RPBE//r2SCAN+rVV10 predicts that the reaction CH3* → CH3(g) (desorption of a radical) at a surface As atom on otherwise clean AlAs(001)-c(4×4)β (a neighbouring As bears nothing, the dimer is the middle one of its block, 1.28 nm² cell) (remark: not checked against measurements) has a desorption energy, ΔE$_{des}$ of 0.95 eV.

r2SCAN+rVV10 gives the reaction SiH3* → SiH3(g) (desorption of a radical) at a surface Si atom on otherwise H-saturated 3C-SiC(001)-2×1 slab (a neighbouring Si bears H, 1.52 nm² cell) (remark: not checked against measurements) a desorption energy, ΔE$_{des}$ of 2.97 eV.

RPBE//r2SCAN+rVV10 predicts that the reaction Cl* → Cl(g) (desorption of a radical) at a surface Ga atom on otherwise clean 2×2 reconstruction of the GaAs(111)A face (a neighbouring As bears nothing, 1.66 nm² cell) (remark: not checked against measurements) has a desorption energy, ΔE$_{des}$ of 2.78 eV.

HSE06-D3(BJ)//r2SCAN+rVV10 predicts that the reaction Cl* → Cl(g) (desorption of a radical) at a surface In atom on otherwise unpassivated InSb(110) surface (a neighbouring Sb bears nothing, 1.80 nm² cell) (remark: not checked against measurements; its electronic state is in doubt) has a desorption energy, ΔE$_{des}$ of 2.55 eV.

r2SCAN+rVV10 predicts that the reaction C2H5* → C2H5(g) (desorption of a radical) at a surface Ga atom on otherwise clean GaAs(001)-c(4×4)α (a neighbouring As bears nothing, the dimer is the middle one of its block, 1.28 nm² cell) (remark: not checked against measurements) has a desorption energy, ΔE$_{des}$ of 1.73 eV.

r2SCAN+rVV10 predicts that the reaction Al(CH3)2* → AlCH3* + CH3(g) (desorption of a radical) at a surface P atom on otherwise unpassivated InP(110) surface (1.47 nm² cell) (remark: not checked against measurements) has a desorption energy, ΔE$_{des}$ of 2.75 eV.